DFT results

Al<sub>6</sub>N<sub>5</sub>Sb (R3) | PET-OMAD-S (machine-learned potential) | ΔH<sub>f</sub> -0.88 eV atom⁻¹
BaBiO<sub>6</sub>SnSr (F-43m) | DFT-HSE06 (remark: doubtful: it includes the strain energy of another functional's geometry) | ΔH<sub>f</sub> -1.98 eV atom⁻¹
NiPtPd4Au2 (I4/mmm) | DFT-HSE06 | theoretical energy band gap 0.00 eV
Au<sub>3</sub>GdLi<sub>2</sub> (P4/mmm) | SevenNet-l3i5 (machine-learned potential) | lowest optical phonon frequency at Γ (imaginary shown as negative) 44.34 1/cm